DFT results

With RPBE, we obtain for RuAl (CsCl prototype), Σ3 (111)[1-10] symmetric tilt grain boundary, Al on Ru site (a single antisite in a boundary cell of area 0.62 nm²) (remark: not checked against measurements) a minimum segregation energy over all sites, relative to a substitutional site in bulk RuAl (negative if bound) of -0.57 eV.
Calculations on P in place of Ru at the RuAl(110) / TiN(111) (Ti-terminated) coincidence interface (most compressed Ru site substituted (one solute per 1.64 nm²), 13:21 commensurate cells, misorientation 11.3°, TiN strains 1.7% and -1.2%) with r2SCAN (remark: not checked against measurements; an idealized interface, with no sites tried inside the TiN; a lower, rearranged form isn't counted) yield an impurity segregation energy with respect to a substitutional lattice site in bulk RuAl (negative if bound) of -0.31 eV.